First-principles data

Compound	System	Functional	Remark	Result
amorphous indium gallium zinc oxide with an atomic ratio of In:Ga:Zn = 1:3:2	O atom (neighbours Zn at 1.87 Å (which has 4 O), Zn at 1.97 Å (4 O), In at 2.03 Å (5 O); 3.18 Å from the defect) at an O vacancy (charge +2; the missing O was bonded to 2 In and 2 Zn; nearest metals In at 2.0 Å, In at 2.2 Å, Zn at 2.7 Å, Zn at 3.2 Å and Zn at 3.7 Å)	HSE06 on r2SCAN geometries	such values missed their lab check; a learned potential made the glass	C_Q (e²qQ/h) of ¹⁷O -3.77 MHz; η (EFG) 0.83
amorphous indium gallium zinc oxide with an atomic ratio of In:Ga:Zn = 2:1:1	O atom (bonded to 2 In, 1 Ga and 1 Zn; 2.83 Å from the defect) at interstitial H (charge -1; as H on metal; nearest metals In at 1.8 Å, Ga at 2.6 Å, Zn at 2.7 Å, Zn at 2.7 Å and In at 2.7 Å)	HSE06 on r2SCAN geometries	such values missed their lab check; a learned potential made the glass; usually not the lowest form at this charge; includes a lasting rearrangement of the glass	C_Q (e²qQ/h) of ¹⁷O 4.32 MHz